formula	symmetry	functional	static refractive index n(0)	high-frequency dielectric constant	n at 589 nm	zero-frequency electronic birefringence Δn(0)	birefringence (λ = 589 nm)	Abbe number	experiment
ClF$_{2}$Nd	Cmcm	r2SCAN shifted to the HSE06 gap	1.73	2.98	1.75	0.095	0.104	54	-
post-perovskite MgGeO$_3$	Cmcm, No. 63	r2SCAN shifted to the HSE06 gap	1.86	3.46	1.88	0.048	0.048	54	MgGeO3 (phase not stated): refractive index = 1.741 (at 589 nm, least principal value)
Ca$_2$Ga$_2$Sn$_2$O$_9$ (calcium gallium tin oxide)	Pbcn, No. 60	r2SCAN shifted to the HSE06 gap	1.84	3.39	1.87	0.021	0.021	39	-
K4Co(PO4)2	C2/m	r2SCAN+U shifted to the HSE06 gap	1.60	2.57	1.62	0.039	0.042	67	-